Calculated properties

Mn5B2Ge [Fmmm] was studied in SOGGA11, where its density of states within about 0.4 eV of the Fermi energy equals 1.027 states/eV per atom, its DOS spin polarization near EF equals 11.29 % and its largest atomic spin magnetic moment equals 1.326 μB.

Within vdW-DF-C09, L12 TaCo3 [Pm-3m] is found to have a density of states within about 0.4 eV of the Fermi energy of 1.116 states/eV per atom.

As measured, undoped CdAs2 (tetragonal, I4122) has a band gap of 1.0 eV. Ag replacing As (AgAs) in cadmium diarsenide (CdAs2) [I4122] (sublattice concentration 1/16) was studied in DFT-HSE06, where its computed max. energy gap near EF equals 0.792 eV and its computed E_gap (HOMO-LUMO) equals 0.792 eV.

Ga replacing Te (GaTe) in a sheet of TeSe2 (sublattice concentration 1/16) was studied in DFT-HSE06, where its computed max. energy gap near EF equals 0.955 eV and its computed E_gap (HOMO-LUMO) equals 0.000 eV.

ordered CaPtSi0.5Ge0.5 [P21] was studied in r2SCAN+D3(BJ)+SOC, where its atomic volume equals 21 Å^3/atom.

Within PET-OMat-S (machine-learned potential), the Pt-Ni compound Pt5Ni3 [P4/mmm] is found to have a modulus of rigidity (Hill average) of 79.04 GPa, a VRH-averaged elastic modulus E of 211.8 GPa, a second-order elastic constant C11 of 354.6 GPa, a second-order elastic constant C12 of 149.7 GPa, a second-order elastic constant C13 of 181.4 GPa and a second-order elastic constant C33 of 260.6 GPa.

A neutral As interstitial (As_{i}) in ordered In0.8Ga0.2As0.6Sb0.4 [Cm] (30-atom supercell, referenced to the pure elements) was studied in DFT-r2SCAN, where its defect formation energy equals 2.7 eV.

A (101)-oriented surface of Hf-Mo-Ru compound Hf5MoRu4 [P4/mmm] (9.5 Å thick) was studied in DFT-HSE06, where its computed bandgap energy equals 0.0 eV.

Within DFT (LDA), a neutral vacancy on the Sn sublattice (VSn) in CuSnBiSe3 (copper tin bismuth selenide) [P21/m] (24-atom supercell, referenced to the pure elements) (remark: doubtful: it includes the strain energy of another functional's geometry) is found to have a defect formation energy of 1.0 eV.

A (10-11)-oriented surface of ScFe6Ge6 (scandium iron germanide) [P6/mmm] (3.8 Å thick) was studied in DFT-r2SCAN (remark: not the ground state), where its net spin moment equals 1.1 μB per atom.

In the lab, Mg0.5Zn0.5O (alloy) shows a band gap of 4.5 eV (film, metastable solid solution). Within DFT-HSE06, ordered Mg0.5Zn0.5O [P-4m2] is found to have a computed bandgap energy of 3.4 eV.

N replacing S (NS) (site 2 of 7) in ordered HfNbS3.5Te0.5 [Cm] (sublattice concentration 1/14) was studied in PBEsol+DMFT, where its max. long-lived d moment (PM state) equals 0.245 μB and its instantaneous d-shell moment (maximum over sites) equals 1.692 μB.

Within DFT-r2SCAN, Sr replacing Ti (SrTi) in LiNbO3-type magnesium metatitanate [R3c] (sublattice concentration 1/8) is found to have an a-axis length of 5.127 Å, a cell length c of 14.00 Å, a mean dopant-site bond length (CN = 3) of 2.299 Å and a relative change in volume per atom of 4.696 %.

the Co-Ag compound CoAg [P-3m1] was studied in DFT-PBEsol, where its a-axis length equals 2.678 Å and its cell length c equals 26.34 Å.

the Fe-Co-Ni compound Fe2Co2Ni [R3m] was studied in MACE-MPA-0 (machine-learned potential), where its atomic volume equals 11 Å^3/atom.

Pt4CuSe8 (platinum copper selenide) [R-3m] was studied in DFT-PBEsol, where its density of states within about 0.4 eV of the Fermi energy equals 0.238 states/eV per atom.

A (0001) film of Mg-Ir-Cu compound Mg4IrCu2 (approximately 14 Å thick, indexed in the ordered unit cell, with In on the outermost Mg sites) was studied in DFT-r2SCAN (remark: doubtful), where its electron work function equals 4.4 eV.

Within DFT-HSE06, a neutral vacancy on the Te sublattice (VTe) (next to 1 Hg, 1 Pb and 2 Zn) in PbHgZn2Te4 (lead mercury zinc telluride) [Pmm2] (32-atom supercell, referenced to the pure elements) is found to have a defect formation energy of 1.3 eV.

Within DFT-r2SCAN, a (100)-oriented surface of Ca-Mg-Rh compound Ca2MgRh2 [P4/mbm] (6.9 Å thick) is found to have an electron work function of 3.0 eV.

the Y-Ir compound YIr3 [C2/m] was studied in DFT-PBEsol, where its density of states within about 0.4 eV of the Fermi energy equals 0.894 states/eV per atom.

A (010)-oriented surface of AgSn2As3 (silver tin arsenide) [Cc] (6.4 Å thick) was studied in DFT-HSE06, where its electron work function equals 4.9 eV.

Hg replacing Zn (HgZn) in CsAuZnTe2 (cesium gold zinc telluride) [C2/m] (sublattice concentration 1/6) was studied in PBEsol+D3(BJ) (remark: doubtful: it includes the strain energy of another functional's geometry), where its substitution energy equals 0.5 eV.

Within BEEF-vdW, a (010)-oriented surface of Sr-Ir-Au-In compound Sr2IrAuIn4 [Amm2] (11.2 Å thick) is found to have an electron work function of 3.7 eV.

A neutral vacancy on the In sublattice (VIn) (11-fold site) in Mg-Ni-In compound MgNiIn5 [P4/mmm] (28-atom supercell, referenced to the pure elements) was studied in PET-OMat-S (machine-learned potential), where its defect formation energy equals 0.4 eV.

A neutral vacancy on the Si sublattice (VSi) in ordered Ge0.75Si0.25 [I-42d] (64-atom host supercell, Ge-rich regime) was studied in DFT-r2SCAN (remark: doubtful), where its defect formation energy equals 2.8 eV.

A neutral Cu vacancy (site 1 of 2) in CaMg6Cu6 [C2/m] (26-atom cell, from the pure elements) was studied in DFT-PBEsol, where its defect formation energy equals 1.0 eV.

The (010) surface of SrBiF5 [C2/c] (8.0 Å film) was studied in WC (remark: doubtful: it includes the strain energy of another functional's geometry), where its surface energy per unit area equals 0.5 J m⁻².

Within DFT-r2SCAN, a neutral Ti vacancy (site 2 of 2) in Ti2AlN [R3m] (28-atom cell) is found to have a density of states within about 0.4 eV of the Fermi energy of 0.438 states/eV per atom.

A (010) film of strontium tungstate (SrWO4) (thickness t ≈ 12 Å (ordered-cell indices)) was studied in DFT-r2SCAN, where its electron affinity χ equals 2.7 eV.

Within DFT-PBEsol, the Au-Cu-Ni compound Au5CuNi3 [Fmm2] is found to have a mass density of 15.90 g cm⁻³, a nearest-neighbor distance averaged over all atoms of 2.626 Å, an a-axis length of 3.596 Å, a lattice constant b of 11.93 Å, a cell length c of 11.93 Å and an average distance from Cu to its 12 nearest neighbors of 2.719 Å.

Within PBEsol+D3(BJ), the Sr-Ga-Bi compound SrGaBi [Pnma] is found to have a density of states within about 0.4 eV of the Fermi energy of 0.212 states/eV per atom.

Within DFT-HSE06, the Ru-Rh-Al compound Ru6RhAl7 [P4/mmm] is found to have a bulk modulus B of 224 GPa.